First-principles data

Q: What does transition-state theory on optB88-vdW//r2SCAN+rVV10 give for (ethylcyclopentadienyl)(pyrrolyl)ruthenium adsorbed on a full inhibitor layer of butanethiol (bound by BuSH → C4H9S* + ½ H2; 5.6 per nm²), less one molecule per cell, on bare TiN(100) (1.78 nm² cell, gas at 10 Pa) (remark: not checked against measurements; the reference layer relaxed to a lower form; with estimated vibrations)?
A: The log₁₀ of the equilibrium fractional surface coverage of the undissociated molecule at 250 °C, reactions excluded is -7.9.

Task: estimate the rev-vdW-DF2//r2SCAN+rVV10 result for H2 adsorbed on amorphous HfO2 with 6.7 OH per nm², carrying the product of WCl5 → WCl4* + Cl* (1.19 nm² cell) (remark: not checked against measurements; one patch of a glass that a learned potential made).
Answer: non-dissociative adsorption energy (negative if bound) -0.03 eV

Task: estimate the transition-state theory on optB88-vdW//r2SCAN+rVV10 result for the reaction Zr(NMe2)4 → Zr(NMe2)3* + NMe2* (Zr(NMe2)4 = tetrakis(dimethylamido)zirconium) at a full inhibitor layer of butanethiol (bound by BuSH → C4H9S* + ½ H2; 6.1 per nm²), less one molecule per cell, on clean (110) facet of W (1.48 nm² cell, gas at 10 Pa) (remark: not checked against measurements; a surface atom is drawn up, over an unknown barrier; from a constrained structure, not a true saddle; the final products' energy is unknown; the reference layer relaxed to a lower form; with estimated vibrations).
Answer: log10 of the net turnover frequency in s⁻¹ at 150 °C, neglecting competing reactions -61.0, log10 of the net turnover frequency in s⁻¹ at 250 °C, neglecting competing reactions -50.6 and log10 of the net turnover frequency in s⁻¹ at 350 °C, neglecting competing reactions -43.5

Q: What does r2SCAN+rVV10 give for tricarbonyl(trimethylenemethane)ruthenium adsorbed on a full inhibitor layer of thiophene (bound by thiophene → C4H3S* + ½ H2; 4.7 per nm²) on clean (111) facet of Cu (1.48 nm² cell)?
A: The minimum interatomic distance between C of the adsorbed molecule and H of the inhibitor layer is 2.61 Å, the Ru height of the precursor above the pristine layer's top heavy atom is 3.1 Å and the total Bader charge of the adsorbed molecule is -0.02 e.

Q: What does transition-state theory on r2SCAN+rVV10 give for the reaction [C6H5O]* + MoO2Cl2 → Cl* + [C6H5O]MoO2Cl at a full inhibitor layer of phenol (bound by phenol + OH* → C6H5O* + H2O; 4.1 per nm²) on a-SiO2 slab with 4.1 surface OH per nm² (1.45 nm² cell, gas at 10 Pa) (remark: not checked against measurements; one patch of a glass that a learned potential made; the slab has a lower form; with estimated vibrations)?
A: The log10 of the net turnover frequency in s⁻¹ at 250 °C, neglecting competing reactions is -16.6, the log10 of the net turnover frequency in s⁻¹ at 400 °C, neglecting competing reactions is -13.0 and the log10 of the net turnover frequency in s⁻¹ at 550 °C, neglecting competing reactions is -10.6.

Task: estimate the rev-vdW-DF2//r2SCAN+rVV10 result for the reaction Hf(NMe2)4 → Hf(NMe2)3* + NMe2* (Hf(NMe2)4 = tetrakis(dimethylamido)hafnium) at a full inhibitor layer of butyltrihydroxysilane (bound by Si(nBu)(OH)3 → SiC4H11O3* + ½ H2; 5.1 per nm²), less one molecule per cell, on clean (0001) facet of Ru (1.57 nm² cell) (remark: not checked against measurements; from a constrained structure, not a true saddle; the reference layer relaxed to a lower form).
Answer: transition-state energy relative to the separated reactants 3.84 eV, energy barrier with respect to the adsorbed state 4.37 eV and change in transition-state energy due to the inhibitor (inhibited − uninhibited, most favorable site on each) 6.40 eV